{"formula": "tetragonal YRh2NiB", "sg": "P4/mmm", "case": "[100] axis strained uniaxially by +2%", "xc": "DFT (LDA)", "electronic DOS in a window of about ±0.2 eV centered on the Fermi energy [states/eV per atom]": 0.069}
{"formula": "monoclinic MgHg3RhNi", "sg": "C2/m", "case": "under 12 GPa pressure", "xc": "DFT-r2SCAN", "electronic DOS in a window of about ±0.2 eV centered on the Fermi energy [states/eV per atom]": 0.388}
{"formula": "CoPt7", "sg": "Fm-3m", "xc": "LDA (VWN)", "remark": "doubtful", "electronic DOS in a window of about ±0.2 eV centered on the Fermi energy [states/eV per atom]": 1.484, "spin polarization around the Fermi energy [%]": -32.56}
{"formula": "BaCoPtP2", "sg": "I-4m2", "xc": "DFT-HSE06", "electronic DOS in a window of about ±0.2 eV centered on the Fermi energy [states/eV per atom]": 0.374, "spin polarization around the Fermi energy [%]": 2.14, "shear modulus (VRH average) [GPa]": 43.80, "polycrystalline Young's modulus (Hill) [GPa]": 109.1, "elastic stiffness coefficient c11 [GPa]": 159.7, "elastic stiffness coefficient c12 [GPa]": 11.69}